Simulation summary

V_O + H near the interface of m-HfO₂(001) on amorphous SiO₂, interface 1, 0.7 Å deep in the monoclinic HfO₂; HSE (remark: one site in one model; the passivant doesn't stay bonded at the defect; its depth differs with its charge; this method missed its lab check); Fermi-contact term A_iso for Hf-177, atom of highest spin density, q = +2: 290.0 MHz
an O vacancy near the interface of amorphous La2O3 on amorphous HfO2, 2.3 Å into the amorphous HfO2 from interface 1, at a site bonded to 3 Hf; HSE (remark: one site in one model; this method missed its lab check); Fermi-contact term A_iso for Hf-177, atom of highest spin density, q = +1: 201.1 MHz